Relaxed structures from a DFT study of an O vacancy near the interface of GeO2 on Ge(001)

They can include metastable forms and reference structures, such as a clean host or a free molecule. Learned potentials proposed many of the starting structures, and made any amorphous part.

A reaction's end (FGe124H7O62), relaxed in r2SCAN:
194
Lattice="11.3532 0 0 0 11.3532 0 0.4811 -0.3806 28.5721" pbc="T T T"
O 5.031 4.81 0.108
H 4.36 9.276 0.06
O 5.805 0.576 0.554
O 3.161 2.842 0.819
O 8.572 8.242 0.788
H 11.152 5.442 1.012
Ge 7.217 1.379 1.295
Ge 2.035 7.436 1.284
Ge 9.758 9.481 1.315
Ge 1.965 1.661 1.422
Ge 4.287 4.033 1.516
Ge 10.187 4.372 1.517
Ge 3.863 9.173 1.483
Ge 7.45 7.12 1.657
Ge 8.601 11.203 2.647
Ge 0.18 2.762 2.748
Ge 2.95 5.644 2.749
Ge 0.194 8.402 2.652
Ge 3.046 11.188 2.692
Ge 5.917 2.79 2.827
Ge 5.732 8.364 2.858
Ge 8.743 5.603 3.018
Ge 10.065 1.282 4.085
Ge 1.516 9.894 4.143
Ge 4.479 1.268 4.154
Ge 1.547 4.213 4.19
Ge 7.179 9.877 4.17
Ge 7.255 4.182 4.311
Ge 4.392 6.925 4.282
Ge 10.21 7.059 4.264
Ge 3.014 2.744 5.532
Ge 8.702 2.708 5.602
Ge 2.953 8.443 5.582
Ge 8.67 8.476 5.568
Ge 0.106 11.273 5.586
Ge 0.195 5.6 5.685
Ge 5.81 5.561 5.712
Ge 5.842 11.273 5.661
Ge 1.557 1.357 6.967
Ge 10.09 4.161 7.034
Ge 7.261 7.049 7.013
Ge 4.386 9.847 7.025
Ge 10.056 9.87 7.044
Ge 7.274 1.333 7.059
Ge 4.385 4.125 7.068
Ge 1.595 7.028 7.076
Ge 2.962 -0.058 8.403
Ge 0.166 2.755 8.443
Ge 8.659 5.609 8.417
Ge 5.828 8.442 8.445
Ge 8.664 -0.076 8.496
Ge 5.836 2.74 8.466
Ge 2.999 5.591 8.486
Ge 11.486 8.438 8.45
Ge 7.242 4.213 9.846
Ge 1.563 9.876 9.836
Ge 4.382 1.333 9.856
Ge 10.102 1.352 9.89
Ge 1.563 4.168 9.892
Ge 4.429 7.024 9.889
Ge 10.06 7.012 9.867
Ge 7.222 9.858 9.9
Ge 5.758 -0.087 11.292
Ge 11.519 -0.092 11.29
Ge 3.004 2.758 11.309
Ge 8.672 2.82 11.254
Ge 5.831 5.593 11.306
Ge 11.483 5.598 11.28
Ge 8.647 8.429 11.305
Ge 3.001 8.492 11.261
Ge 7.173 1.424 12.592
Ge 1.565 7.066 12.626
Ge 1.615 1.287 12.716
Ge 4.4 4.202 12.749
Ge 10.078 4.198 12.734
Ge 7.213 7.021 12.738
Ge 10.093 9.85 12.707
Ge 4.356 9.884 12.791
Ge 8.59 0.006 13.93
Ge 11.555 2.724 14.057
Ge 2.961 5.702 14.08
Ge 11.558 8.419 14.132
Ge 5.799 2.74 14.156
Ge 8.657 5.641 14.155
Ge 5.768 8.43 14.17
Ge 2.954 -0.076 14.309
Ge 10.081 1.279 15.373
Ge 1.578 4.221 15.423
Ge 7.246 9.938 15.389
Ge 7.237 4.181 15.528
Ge 10.133 7.022 15.566
Ge 4.438 1.337 15.716
Ge 4.279 7.095 15.661
Ge 1.524 9.793 15.751
Ge 9.119 8.997 16.6
Ge 8.943 2.918 16.738
Ge 10.868 10.792 16.757
Ge 3.247 3.194 16.891
Ge 11.316 5.32 16.874
Ge 5.655 5.483 16.853
Ge 5.93 -0.153 16.993
O 10.039 4.172 17.302
Ge 2.964 8.489 17.346
O 4.49 4.313 17.531
F 2.506 0.241 17.831
H 6.868 0.717 17.828
O 6.511 6.356 18.146
H 0.585 5.665 18.207
O 8.398 8.828 18.226
O 8.508 2.112 18.262
O 2.208 2.993 18.33
O 10.797 0.139 18.405
O 2.126 7.466 18.614
Ge 4.675 9.796 18.584
H 2.521 0.626 18.73
O 10.709 7.506 19.331
O 6.929 3.895 19.587
O 5.595 8.65 19.611
Ge 6.419 7.123 19.715
Ge 9.209 8.364 19.697
Ge 8.385 2.914 19.796
Ge 0.978 8.004 19.834
O 1.124 9.748 19.783
Ge 2.643 2.867 20.014
Ge 11.059 10.771 19.963
O 2.91 1.111 20.139
O 9.876 3.76 20.118
O 4.024 3.839 20.348
Ge 4.163 -0.121 20.541
O 8.007 7.364 20.458
O 9.714 9.803 20.57
Ge 5.648 4.301 20.723
O 5.635 6.039 20.872
O 11.437 0.725 21.026
O 1.347 3.474 20.986
O 8.113 1.764 21.084
O 5.56 0.735 21.17
Ge 11.031 3.757 21.422
O 1.263 7.524 21.49
O 3.534 10.191 21.809
Ge 6.638 1.791 22.034
O 10.91 5.359 22.046
O 6.049 3.442 22.198
O 5.687 8.35 22.558
Ge 11.119 1.025 22.718
O 10.567 2.682 22.717
Ge 0.415 6.671 22.777
Ge 4.401 9.437 23.115
O 9.948 -0.109 23.268
O 3.321 2.597 23.401
O 7.042 1.336 23.648
O 10.416 7.51 23.564
H 3.859 3.355 23.662
O 7.69 6.367 23.707
O 1.169 0.872 23.751
Ge 6.102 7.128 23.774
O 4.65 6.1 23.941
O 1.675 6.206 23.904
O 3.188 8.579 24.03
O 5 10.751 24.104
Ge 2.077 2.14 24.54
Ge 3.169 6.904 24.532
Ge 6.541 -0.015 24.622
Ge 9.232 6.683 24.594
O 7.888 10.216 24.69
O 1.06 3.522 24.863
Ge 9.477 10.969 24.937
O 10.089 5.224 25.067
O 5.998 8.186 25.177
O 10.499 9.71 25.556
H 9.446 0.868 25.789
Ge 11.281 4.282 25.947
O 2.841 1.465 25.959
O 8.727 7.586 26.02
O 6.388 0.64 26.239
O 3.089 6.726 26.271
Ge 7.087 7.996 26.519
O 1.712 10.155 26.493
O 10.402 2.993 26.763
Ge 11.536 9.419 26.905
O 11.801 7.7 26.954
Ge 2.661 0.139 27.067
O 0.892 5.077 27.184
O 6.386 6.602 27.295
Ge 1.751 6.607 27.426
O 6.907 9.442 27.49
O 4.195 10.763 27.486
Ge 5.937 10.927 27.541
O 8.145 4.371 27.63
Ge 9.379 3.235 28.185
Ge 6.965 5.407 28.439
O 10.805 9.927 28.417
O 1.777 0.689 28.473
O 8.611 1.669 28.498

A reaction's end (FGe124H7O62), relaxed in r2SCAN:
194
Lattice="11.3532 0 0 0 11.3532 0 0.4811 -0.3806 28.5721" pbc="T T T"
O 4.991 4.854 0.116
H 4.354 9.282 0.054
O 5.789 0.553 0.627
O 3.162 2.832 0.818
O 8.568 8.235 0.79
H 11.128 5.431 0.996
Ge 7.214 1.365 1.328
Ge 2.046 7.438 1.271
Ge 9.76 9.47 1.32
Ge 1.957 1.655 1.406
Ge 4.277 4.032 1.514
Ge 10.171 4.37 1.54
Ge 3.865 9.172 1.48
Ge 7.45 7.113 1.666
Ge 0.194 8.383 2.645
Ge 0.171 2.748 2.743
Ge 2.934 5.633 2.743
Ge 3.035 11.181 2.683
Ge 8.598 11.183 2.658
Ge 5.91 2.79 2.829
Ge 5.726 8.354 2.857
Ge 8.736 5.602 3.038
Ge 4.468 1.257 4.143
Ge 10.059 1.263 4.084
Ge 1.509 9.877 4.134
Ge 1.537 4.195 4.186
Ge 7.172 9.858 4.172
Ge 7.245 4.17 4.317
Ge 4.381 6.906 4.272
Ge 10.211 7.05 4.271
Ge 3 2.72 5.525
Ge 8.687 2.682 5.596
Ge 2.938 8.416 5.569
Ge 8.658 8.454 5.568
Ge 0.094 11.247 5.58
Ge 5.79 5.54 5.709
Ge 0.182 5.573 5.683
Ge 5.825 11.251 5.651
Ge 1.544 1.326 6.958
Ge 10.076 4.13 7.025
Ge 7.245 7.021 7.005
Ge 4.372 9.813 7.007
Ge 10.043 9.844 7.04
Ge 7.257 1.303 7.051
Ge 4.37 4.096 7.061
Ge 1.583 6.999 7.069
Ge 2.941 -0.108 8.384
Ge 0.147 2.717 8.431
Ge 8.634 5.568 8.4
Ge 5.807 8.409 8.432
Ge 11.465 8.399 8.441
Ge 8.645 -0.11 8.488
Ge 5.814 2.701 8.458
Ge 2.979 5.553 8.478
Ge 4.354 1.278 9.83
Ge 7.228 4.167 9.833
Ge 10.031 6.967 9.848
Ge 1.546 9.828 9.826
Ge 10.088 1.311 9.878
Ge 1.539 4.126 9.881
Ge 4.414 6.981 9.874
Ge 7.201 9.819 9.887
Ge 8.659 2.776 11.243
Ge 2.973 8.428 11.249
Ge 5.732 -0.129 11.272
Ge 11.499 -0.142 11.273
Ge 2.967 2.686 11.281
Ge 5.808 5.538 11.285
Ge 11.442 5.547 11.263
Ge 8.616 8.375 11.287
Ge 7.152 1.38 12.568
Ge 1.526 6.997 12.609
Ge 1.571 1.24 12.716
Ge 4.372 4.12 12.697
Ge 10.057 4.147 12.738
Ge 7.192 6.954 12.723
Ge 10.068 9.795 12.676
Ge 4.334 9.827 12.758
Ge 8.561 -0.053 13.889
Ge 2.889 5.549 14.017
Ge 5.796 2.713 14.129
Ge 11.509 2.663 14.085
Ge 5.725 8.353 14.13
Ge 11.52 8.364 14.108
Ge 8.633 5.581 14.161
Ge 2.941 -0.13 14.272
Ge 7.239 9.848 15.321
Ge 10.006 1.22 15.377
Ge 1.566 4.11 15.481
Ge 4.213 6.928 15.524
Ge 7.215 4.133 15.56
Ge 10.126 6.949 15.566
Ge 4.449 1.286 15.651
Ge 1.496 9.745 15.703
Ge 9.104 8.931 16.566
Ge 10.836 10.737 16.721
Ge 8.878 2.84 16.807
Ge 5.599 5.444 16.847
Ge 5.938 -0.214 16.896
Ge 3.281 3.074 16.93
Ge 11.289 5.24 16.896
Ge 2.86 8.251 17.159
O 10.014 4.084 17.3
O 4.454 4.272 17.552
H 6.844 0.574 17.839
O 6.318 6.528 18.065
O 8.362 8.833 18.183
Ge 4.596 9.579 18.213
O 10.723 0.134 18.34
H 0.522 5.557 18.251
O 8.387 2.156 18.376
O 2.44 2.57 18.4
O 2.027 7.359 18.521
F 3.482 10.661 19.073
O 10.608 7.428 19.331
O 5.485 8.807 19.537
O 6.898 4.108 19.627
O 1.017 9.673 19.604
Ge 6.297 7.262 19.662
Ge 9.152 8.37 19.67
H 5.31 0.563 19.78
Ge 0.9 7.944 19.75
Ge 8.287 3.047 19.873
Ge 11.03 10.757 19.893
Ge 2.671 2.89 20.107
O 9.782 3.89 20.165
O 4.088 3.854 20.391
O 7.887 7.434 20.412
O 9.675 9.812 20.524
O 1.285 3.784 20.665
Ge 5.63 4.503 20.791
O 5.447 6.233 20.799
O 11.48 0.708 20.922
O 2.865 1.362 20.899
Ge 4.381 0.482 20.976
O 7.921 1.938 21.182
Ge 11.044 3.853 21.371
O 1.228 7.536 21.417
O 3.959 10.308 21.72
O 5.33 1.239 22.243
O 10.91 5.378 22.173
O 6.234 3.938 22.344
Ge 6.708 2.245 22.423
Ge 11.308 1.044 22.628
O 10.693 2.677 22.605
O 5.884 8.445 22.596
Ge 0.452 6.728 22.778
Ge 4.645 9.593 23.143
O 10.177 -0.097 23.25
O 1.405 0.982 23.603
O 3.39 3.009 23.6
O 10.491 7.57 23.623
O 7.775 6.416 23.751
Ge 6.199 7.197 23.803
H 3.69 3.86 23.944
O 4.711 6.212 23.939
O 1.774 6.337 23.863
O 3.335 8.736 23.947
O 7.276 1.732 23.985
O 5.189 10.806 24.293
Ge 3.248 7.078 24.493
Ge 2.139 2.26 24.551
Ge 9.297 6.75 24.648
Ge 6.672 0.251 24.727
O 8.002 10.464 24.696
Ge 9.634 -0.25 24.913
O 0.95 3.495 24.869
O 10.097 5.282 25.167
O 6.075 8.237 25.214
O 10.513 9.768 25.595
H 9.729 1.03 25.717
O 2.864 1.496 25.948
Ge 11.289 4.318 26.008
O 8.781 7.654 26.072
O 3.123 6.893 26.236
O 6.462 0.76 26.39
O 1.743 10.163 26.494
Ge 7.136 8.038 26.568
O 10.423 3.037 26.845
Ge 11.559 9.446 26.923
Ge 2.684 0.163 27.047
O 11.805 7.722 26.975
O 1.007 5.101 27.163
O 6.419 6.634 27.316
Ge 1.803 6.667 27.395
O 6.939 9.485 27.532
O 4.214 10.793 27.493
Ge 5.954 10.957 27.581
O 8.104 4.339 27.657
Ge 9.35 3.231 28.231
O 1.78 0.706 28.447
O 10.839 9.936 28.449
O 8.618 1.647 28.534
Ge 6.953 5.413 28.453

A reaction's end (FGe124H7O62), relaxed in r2SCAN:
194
Lattice="11.3532 0 0 0 11.3532 0 0.4811 -0.3806 28.5721" pbc="T T T"
O 5.016 4.817 0.105
H 4.357 9.273 0.058
O 5.79 0.585 0.546
O 3.154 2.837 0.816
O 8.564 8.232 0.786
H 11.138 5.441 1.023
Ge 7.206 1.373 1.297
Ge 2.025 7.437 1.284
Ge 9.75 9.475 1.307
Ge 1.96 1.655 1.419
Ge 4.277 4.031 1.511
Ge 10.177 4.366 1.526
Ge 3.858 9.169 1.481
Ge 7.443 7.112 1.66
Ge 8.591 11.194 2.643
Ge 0.174 2.753 2.746
Ge 2.939 5.639 2.746
Ge 0.185 8.4 2.651
Ge 3.041 11.184 2.691
Ge 5.909 2.788 2.825
Ge 5.725 8.357 2.858
Ge 8.735 5.598 3.025
Ge 10.057 1.273 4.082
Ge 1.511 9.89 4.141
Ge 4.475 1.262 4.152
Ge 1.541 4.204 4.188
Ge 7.174 9.868 4.168
Ge 7.246 4.175 4.313
Ge 4.383 6.917 4.28
Ge 10.206 7.054 4.265
Ge 3.009 2.736 5.53
Ge 8.696 2.7 5.6
Ge 2.947 8.436 5.58
Ge 8.665 8.468 5.568
Ge 0.099 11.267 5.585
Ge 0.191 5.592 5.684
Ge 5.801 5.554 5.711
Ge 5.838 11.264 5.657
Ge 1.552 1.349 6.966
Ge 10.086 4.153 7.032
Ge 7.256 7.04 7.011
Ge 4.381 9.838 7.023
Ge 10.052 9.861 7.042
Ge 7.27 1.322 7.056
Ge 4.379 4.116 7.066
Ge 1.591 7.02 7.074
Ge 2.955 -0.071 8.402
Ge 0.165 2.749 8.441
Ge 8.653 5.598 8.415
Ge 5.825 8.434 8.443
Ge 11.48 8.427 8.448
Ge 8.663 -0.083 8.494
Ge 5.83 2.726 8.461
Ge 2.994 5.582 8.484
Ge 7.241 4.192 9.84
Ge 1.56 9.858 9.837
Ge 4.371 1.325 9.852
Ge 10.108 1.341 9.886
Ge 1.556 4.164 9.895
Ge 4.43 7.01 9.884
Ge 10.053 7.003 9.864
Ge 7.219 9.852 9.897
Ge 8.681 2.808 11.248
Ge 5.752 -0.091 11.283
Ge 11.522 -0.104 11.29
Ge 2.995 2.751 11.31
Ge 5.828 5.569 11.297
Ge 11.472 5.593 11.285
Ge 8.644 8.42 11.303
Ge 2.996 8.466 11.258
Ge 7.177 1.415 12.577
Ge 1.561 7.047 12.639
Ge 1.609 1.282 12.721
Ge 10.076 4.187 12.742
Ge 7.216 6.992 12.72
Ge 10.091 9.843 12.707
Ge 4.391 4.196 12.752
Ge 4.355 9.866 12.771
Ge 8.567 -0.019 13.924
Ge 11.543 2.709 14.074
Ge 5.827 2.751 14.136
Ge 2.935 5.663 14.105
Ge 5.753 8.387 14.13
Ge 11.566 8.423 14.138
Ge 8.661 5.636 14.163
Ge 2.978 -0.076 14.29
Ge 7.241 9.858 15.35
Ge 10.034 1.278 15.368
Ge 1.598 4.149 15.476
Ge 7.222 4.203 15.549
Ge 10.167 6.998 15.571
Ge 4.253 7.097 15.644
Ge 4.516 1.305 15.672
Ge 1.531 9.826 15.747
Ge 9.127 8.965 16.582
Ge 10.843 10.796 16.734
Ge 8.913 2.924 16.753
Ge 3.312 3.09 16.899
Ge 11.337 5.291 16.892
Ge 5.609 5.503 16.866
Ge 5.985 -0.203 16.963
O 10.037 4.161 17.295
Ge 2.961 8.517 17.341
O 4.429 4.338 17.519
H 7.045 0.597 17.707
O 6.389 6.458 18.148
H 0.575 5.644 18.239
O 8.395 8.839 18.206
O 8.444 2.175 18.292
O 2.399 2.549 18.32
O 10.769 0.16 18.373
O 2.107 7.501 18.602
Ge 4.653 9.849 18.594
F 5.301 1.877 18.912
O 10.696 7.527 19.339
O 6.942 4.086 19.622
H 5.613 1.391 19.707
Ge 6.361 7.18 19.744
Ge 9.19 8.385 19.689
O 5.555 8.728 19.658
O 1.11 9.788 19.744
Ge 8.337 3.028 19.803
Ge 0.965 8.04 19.83
Ge 11.038 10.804 19.937
Ge 2.676 2.817 20.026
O 9.824 3.863 20.116
O 3.907 4.023 20.28
O 7.969 7.409 20.451
O 9.7 9.831 20.55
Ge 4.02 -0.092 20.577
O 1.282 3.603 20.704
Ge 5.556 4.36 20.68
O 2.892 1.24 20.75
O 5.579 6.098 20.898
O 5.631 0.679 21.026
O 11.402 0.763 20.991
O 8.066 1.866 21.084
Ge 11.045 3.816 21.356
O 1.253 7.598 21.497
O 3.545 10.101 21.797
Ge 6.584 1.812 22.014
O 10.93 5.399 22.036
O 5.895 3.421 22.129
O 5.719 8.328 22.571
Ge 11.15 1.071 22.691
O 10.647 2.741 22.674
Ge 0.433 6.7 22.774
Ge 4.427 9.406 23.116
O 9.958 -0.034 23.26
O 3.334 2.687 23.45
O 6.98 1.375 23.63
O 10.441 7.522 23.593
O 1.195 0.9 23.728
O 7.712 6.358 23.732
H 3.861 3.436 23.754
Ge 6.125 7.116 23.796
O 1.702 6.21 23.882
O 4.676 6.087 23.977
O 5.013 10.766 24.047
O 3.227 8.571 24.069
Ge 2.088 2.16 24.549
Ge 3.186 6.891 24.546
Ge 6.539 0 24.605
Ge 9.254 6.69 24.611
O 7.903 10.257 24.657
O 1.057 3.524 24.897
Ge 9.489 11.013 24.923
O 10.086 5.222 25.089
O 6.028 8.2 25.182
O 10.504 9.745 25.537
H 9.445 0.898 25.792
O 2.848 1.455 25.957
Ge 11.274 4.28 25.971
O 8.749 7.604 26.032
O 6.378 0.64 26.227
O 3.085 6.698 26.282
Ge 7.107 8.003 26.531
O 1.714 10.144 26.493
O 10.395 2.988 26.779
O 11.796 7.7 26.922
Ge 11.529 9.42 26.888
Ge 2.662 0.129 27.062
O 0.873 5.08 27.213
O 6.397 6.607 27.295
Ge 1.738 6.611 27.429
O 6.923 9.454 27.495
O 4.197 10.747 27.472
Ge 5.937 10.927 27.533
O 8.132 4.359 27.637
Ge 9.368 3.229 28.196
Ge 6.958 5.404 28.441
O 10.796 9.914 28.404
O 1.779 0.675 28.471
O 8.605 1.66 28.503

A reaction's end (FGe124H7O62), relaxed in r2SCAN:
194
Lattice="11.3532 0 0 0 11.3532 0 0.4811 -0.3806 28.5721" pbc="T T T"
O 4.982 4.866 0.11
H 4.357 9.281 0.054
O 5.788 0.549 0.63
O 3.162 2.832 0.811
O 8.563 8.235 0.784
H 11.12 5.428 0.988
Ge 7.213 1.364 1.332
Ge 2.048 7.44 1.272
Ge 9.755 9.469 1.312
Ge 1.955 1.659 1.408
Ge 4.275 4.035 1.508
Ge 10.166 4.369 1.544
Ge 3.866 9.174 1.48
Ge 7.445 7.115 1.664
Ge 0.191 8.385 2.64
Ge 0.17 2.749 2.746
Ge 2.933 5.632 2.743
Ge 3.033 11.182 2.682
Ge 8.599 11.181 2.658
Ge 5.908 2.793 2.827
Ge 5.724 8.354 2.859
Ge 8.731 5.603 3.038
Ge 4.468 1.257 4.143
Ge 10.06 1.26 4.085
Ge 1.508 9.876 4.132
Ge 1.536 4.195 4.188
Ge 7.172 9.856 4.174
Ge 7.244 4.169 4.318
Ge 4.381 6.904 4.273
Ge 10.209 7.05 4.269
Ge 3 2.718 5.527
Ge 8.687 2.679 5.596
Ge 2.937 8.414 5.569
Ge 8.658 8.452 5.57
Ge 0.094 11.244 5.581
Ge 5.79 5.538 5.71
Ge 0.18 5.573 5.683
Ge 5.823 11.25 5.65
Ge 1.545 1.321 6.959
Ge 10.077 4.126 7.026
Ge 7.247 7.016 7.006
Ge 4.371 9.811 7.008
Ge 10.044 9.84 7.041
Ge 7.257 1.299 7.051
Ge 4.37 4.093 7.063
Ge 1.583 6.997 7.068
Ge 2.94 -0.111 8.388
Ge 0.149 2.712 8.431
Ge 8.636 5.564 8.404
Ge 5.808 8.404 8.432
Ge 11.465 8.396 8.443
Ge 5.815 2.696 8.458
Ge 2.978 5.55 8.478
Ge 8.644 11.239 8.488
Ge 4.357 1.274 9.833
Ge 7.229 4.16 9.835
Ge 1.545 9.822 9.831
Ge 10.088 1.305 9.878
Ge 1.542 4.12 9.881
Ge 4.414 6.977 9.874
Ge 10.035 6.962 9.85
Ge 7.203 9.811 9.887
Ge 8.662 2.767 11.244
Ge 5.733 -0.138 11.271
Ge 11.494 -0.149 11.279
Ge 2.971 2.684 11.284
Ge 5.808 5.531 11.285
Ge 11.447 5.54 11.264
Ge 2.975 8.423 11.252
Ge 8.618 8.368 11.289
Ge 7.157 1.367 12.566
Ge 1.534 6.986 12.612
Ge 1.574 1.236 12.712
Ge 4.376 4.117 12.704
Ge 10.06 4.139 12.739
Ge 7.193 6.945 12.72
Ge 10.064 9.788 12.686
Ge 4.337 9.821 12.762
Ge 8.546 -0.071 13.905
Ge 2.901 5.551 14.032
Ge 5.802 2.698 14.125
Ge 11.517 2.658 14.085
Ge 5.73 8.342 14.129
Ge 11.524 8.351 14.107
Ge 8.631 5.569 14.159
Ge 2.939 -0.131 14.269
Ge 7.207 9.845 15.346
Ge 10.014 1.206 15.368
Ge 1.574 4.105 15.487
Ge 4.229 6.935 15.542
Ge 4.462 1.271 15.649
Ge 7.221 4.11 15.559
Ge 10.12 6.942 15.561
Ge 1.517 9.721 15.696
Ge 9.095 8.926 16.556
Ge 10.849 10.714 16.697
Ge 8.898 2.824 16.804
Ge 5.613 5.431 16.845
Ge 3.307 3.068 16.922
Ge 11.293 5.24 16.89
Ge 5.897 11.111 16.94
Ge 2.93 8.296 17.18
O 10.04 4.061 17.306
O 4.449 4.282 17.576
H 6.856 0.578 17.793
O 6.411 6.464 18.056
H 0.525 5.578 18.241
O 8.382 8.835 18.187
O 10.757 0.105 18.323
O 8.436 2.117 18.375
O 2.485 2.529 18.401
Ge 4.527 9.681 18.364
O 2.055 7.379 18.515
H 3.561 10.482 19.23
O 10.656 7.461 19.311
O 5.529 8.78 19.536
O 6.847 4.013 19.589
Ge 6.34 7.249 19.624
F 5.194 0.815 19.727
Ge 0.945 7.968 19.746
Ge 9.179 8.365 19.665
O 1.091 9.71 19.654
Ge 8.274 3.011 19.857
Ge 11.051 10.754 19.884
Ge 2.645 2.929 20.089
O 9.72 3.931 20.178
O 7.926 7.409 20.4
O 4.048 3.853 20.513
O 9.712 9.799 20.529
O 1.234 3.814 20.582
Ge 5.631 4.489 20.768
O 5.477 6.217 20.759
O 11.441 0.731 20.908
O 2.764 1.392 20.929
Ge 4.278 0.606 21.193
O 7.956 1.925 21.203
Ge 11.015 3.881 21.343
O 1.251 7.551 21.418
O 3.994 10.337 21.725
O 10.91 5.4 22.157
O 5.349 1.309 22.325
O 6.279 3.965 22.328
Ge 6.772 2.286 22.443
Ge 11.275 1.063 22.614
O 10.703 2.71 22.592
O 5.896 8.43 22.581
Ge 0.463 6.74 22.767
O 10.13 -0.058 23.243
Ge 4.677 9.573 23.152
O 1.367 0.971 23.602
O 3.34 2.978 23.57
O 10.505 7.578 23.624
O 7.789 6.411 23.747
Ge 6.21 7.18 23.794
H 3.657 3.83 23.895
O 4.718 6.205 23.928
O 1.782 6.334 23.853
O 3.347 8.731 23.93
O 7.312 1.741 24.002
O 5.21 10.815 24.27
Ge 3.255 7.07 24.487
Ge 2.102 2.247 24.554
Ge 9.309 6.76 24.645
Ge 6.686 0.262 24.738
O 8.007 10.469 24.724
Ge 9.642 -0.243 24.92
O 0.932 3.494 24.872
O 10.097 5.29 25.174
O 6.079 8.236 25.194
O 10.545 9.772 25.561
H 9.745 1.026 25.741
O 2.849 1.481 25.935
Ge 11.283 4.323 26.018
O 8.785 7.677 26.058
O 3.129 6.896 26.228
O 6.443 0.773 26.393
O 1.751 10.148 26.506
Ge 7.136 8.044 26.556
O 10.417 3.042 26.851
Ge 11.558 9.437 26.913
O 11.805 7.713 26.958
Ge 2.677 0.16 27.053
O 1.018 5.099 27.16
O 6.428 6.633 27.297
Ge 1.809 6.668 27.393
O 6.933 9.491 27.516
O 4.21 10.797 27.491
Ge 5.948 10.963 27.585
O 8.096 4.337 27.658
Ge 9.342 3.231 28.238
O 1.773 0.713 28.447
Ge 6.948 5.418 28.449
O 10.822 9.928 28.429
O 8.61 1.645 28.531
